* alpha-Al2O3 [R-3c], Cl on O's site next to Ga on Al's site, charge +1, atom: Ga with 5 O at 1.82 to 2.16 Å and 1 Cl at 2.30 Å, part of the defect: PBEsol ΔSCF on r²SCAN geometries (remark: such values missed their lab check, which had only other elements) Ga 2p core-level binding energy shift relative to substitutional Ga on the Al site in charge state 0 0.70 eV
* interstitial O near the interface of HfO2 on Si(001), 0.6 Å into the Si from interface 2, the lower (001) face of Si against HfO2, bonded to 2 Si at charge 0, bonded to 1 Hf + 1 Si at charge -2: HSE (remark: one site in one model; its rebonding leaves an atom further out short of a bond; the defect moves or rebonds away from this site; its depth differs with its charge; this method missed its lab check) isotropic 29Si hyperfine parameter at the most spin-polarized atom in charge state -1 -249.0 MHz
* alpha-GaN, point defect Taᵢ, charge +3, atom: N with 1 Ta at 1.97 Å and 3 Ga at 1.98 to 1.99 Å, 2.0 Å from the defect: PBEsol ΔSCF on r²SCAN geometries (remark: such values missed their lab check; metastable, as the same atoms form a lower defect) N 1s core-level binding energy shift from the defect-free crystal 1.25 eV
* reaction Cu(CF2C(O)CHC(CF3)O)(hfac)* → Cu(CF2C(O)CHC(CF3)O)* + hfac* on Al/Cu-terminated η2-CuAl(001) (axes b < c < a), hfac: hexafluoroacetylacetonate: RPBE//rev-vdW-DF2 (remark: only an estimate, as no saddle converged; further bonds break past the saddle; the top lies below the separated reactants or products) barrier height from the adsorbed reactant to the transition state -0.03 eV
* wurtzite Al0.75Sc0.25N with Be on 8.33% of the cation sites and O on 8.33% of the anion sites, stress-free, one quasi-random Al32Sc12Be4N44O4 cell, uniform polarization reversal through the layered hexagonal structure: GGA-PBEsol (remark: not checked against measurements) barrier height for polarization switching 83.5 meV per formula unit, total energy change on polarization reversal with the dopant configuration frozen 0.8 meV per formula unit, ½ΔP on switching, c-axis component 112.7 μC cm⁻²
* undercoordinated Si atom with three O neighbours near the interface in model 3 of SiO₂ on Si(001), 3.6 Å into the amorphous SiO2 from interface 2, total charge 0, reaction: Si-H + HCl → Si-Cl + H2: HISS (remark: one path at one site in one model; not checked against measurements) ΔE‡ (forward) 1.85 eV, activation energy for the reverse reaction, E_a,r 2.25 eV, reaction energy -0.40 eV
* reaction Ru(EtCp)(dmpd)* → Ru(CH3C(CH)CHC(CH2)CH3)(EtCp)* + H* on Ru(0001) precovered with 7.5 CO per nm², 1.59 nm² cell, dmpd: 2,4-dimethylpentadienyl: rev-vdW-DF2 C-H separation at the saddle point for the dissociating bond 1.53 Å, transition-state imaginary-mode wavenumber with immobile slab atoms, sign dropped 1000 cm-1, net charge on the adsorbate at the saddle point (Bader partitioning) 0.38 e, zero-point energy correction to the forward activation energy -0.13 eV
* isolated Pb atom on defective free-standing ML 1H-MoTe₂ (one V_Te, upper Te sublayer): HSE06+rVV10 on r²SCAN+rVV10 geometries (remark: not checked against measurements; assumes that the spin changes freely) ΔE‡ for downward passage through the sheet, relative to the landing site on the upper face 4.81 eV, ΔE‡ for upward passage through the sheet, relative to the landing site on the lower face 2.30 eV
* Ga₂O₃ [R3̄c, rhombohedral], cleavage along the (0001) plane, corundum-type structure, cut between atomic planes 0.60 Å apart, with Ga outermost on both sides: r²SCAN decohesion energy without relaxation at a separation of 0.15 Å beyond the equilibrium interplanar spacing 0.178 J m⁻², decohesion energy without relaxation at a separation of 0.3 Å beyond the equilibrium interplanar spacing 0.595 J m⁻², decohesion energy without relaxation at a separation of 0.45 Å beyond the equilibrium interplanar spacing 1.135 J m⁻², decohesion energy without relaxation at a separation of 0.53 Å beyond the equilibrium interplanar spacing 1.439 J m⁻², decohesion energy without relaxation at a separation of 0.6 Å beyond the equilibrium interplanar spacing 1.708 J m⁻², decohesion energy without relaxation at a separation of 0.8 Å beyond the equilibrium interplanar spacing 2.439 J m⁻²
* bare Mo(110), surface Mo atom (bonded to 10 Mo, and to 3 C and Co of the adsorbate; 0.5 Å above the adsorbate-free surface's top heavy atom) beside intact adsorbed dicobalt hexacarbonyl tert-butylacetylene, coverage 0.65 per nm²: r²SCAN+rVV10 (remark: partly dissociated, with a bond stretched by over 18%) d_min(Mo–Mo) 2.78 Å, maximum Mo–Mo bond length 3.44 Å, shortest surface–adsorbate Mo–C distance 2.08 Å, distance from Mo to its farthest bonded C neighbour in the adsorbate 2.22 Å, length of the Mo-Co bond to the adsorbed species 2.65 Å
* hydroxylated α-cristobalite SiO₂(101) (single silanols, 4.9 OH/nm²), adsorbed product of the step O-H* + O-AlCl2* → (O)2AlCl* + HCl (earlier: AlCl3 monomer binds at O-H and loses Cl as HCl), coverage 0.61 per nm²: r²SCAN on r²SCAN+rVV10 geometries (remark: the product may have lower forms) adsorbate-induced vacuum level shift relative to the adsorbate-free surface 0.18 eV
* substitutional Cu on an Ga site near the amorphous Al₂O₃/amorphous InGa₃Zn₂O₈ interface, 0.4 Å into the amorphous InGa3Zn2O8 from interface 1, at a site bonded to 4 O, Fermi level at the VBM of amorphous InGa3Zn2O8, against fcc Cu and α-Ga: HISS (remark: one site in one model; includes a wider rearrangement of the stack; not converged with the cell's size; an unsure charge correction; a broken-symmetry spin state; its depth differs with its charge; a hybrid's energy for a metal is a doubtful reference; not checked against measurements) ΔH_f (q = +4) -2.99 eV
* zincblende GaAs, Be_Ga–v_As complex, charge +2, atom: Be with 3 As at 2.21 Å, part of the defect: r²SCAN ΔSCF (remark: such values missed their lab check, which had only other elements; one k-point can split like atoms by about 0.3 eV; functionals differ on Be's initial-state shifts) initial-state component of the Be 1s XPS chemical shift, referenced to beryllium substituting for gallium in the -1 charge state 0.94 eV, Be 1s XPS shift due to final-state effects (referenced to beryllium substituting for gallium in the -1 charge state) 0.19 eV
* InGaZnO₄ (amorphous, low density, 4.75 g/cm³), Ga atom (bonded to 4 O; 3.90 Å from the defect) at interstitial H (charge -1; as a hydroxyl; nearest metals In at 2.5 Å, Zn at 2.7 Å, Zn at 2.7 Å, In at 3.6 Å and Ga at 3.6 Å): LAK on r²SCAN geometries (remark: such values missed their lab check; a learned potential made the glass; metals trap two of the electrons, and in HSE06 such forms are almost never as stable as charge +1; the sign means little, as η is near 1) nuclear quadrupole coupling constant C_Q of ⁷¹Ga -20.6 MHz
* amorphous In-Ga oxide (In:Ga = 1:2), In atom (bonded to 6 O at 2.06 to 2.38 Å), defect-free, quenched sample 6: r²SCAN with semicore states (remark: such values missed their lab check, which had only other elements; a learned potential made the glass) ¹¹⁵In NQCC (C_Q) -326 MHz
* a-In-Ga-O (cation ratio In:Ga = 2:1), O atom (bonded to 2 In and 1 Ga; 3.00 Å from the defect) at interstitial H (charge -1; as H on metal; nearest metals Ga at 1.6 Å, In at 2.5 Å, In at 2.8 Å, In at 3.0 Å and Ga at 3.2 Å): r²SCAN (remark: not checked against measurements; a learned potential made the glass; usually not the lowest form at this charge; without the cell's charged background, about 0.2 eV higher per unit of positive charge; with the core hole its sign may differ) initial-state contribution to the O 1s binding energy shift from the average over O atoms in the defect-free film -0.14 eV, change in the atom's initial-state O 1s binding energy on introducing the defect 0.07 eV